Simulation summary

According to r2SCAN+rVV10, the reaction HfCp(NMe2)3 → Hf(C5H5)(NMe2)2* + NMe2* (HfCp(NMe2)3 = (cyclopentadienyl)tris(dimethylamido)hafnium) at a full inhibitor layer of benzenethiol (bound by PhSH → C6H5* + S* + ½ H2; 1.9 per nm²) on clean Ru(0001) (1.57 nm² periodic slab model) (remark: not checked against measurements; the inhibitors move aside, over an unknown barrier) has a ΔE_r for forming the adsorbed products from the non-interacting reactants of -0.12 eV.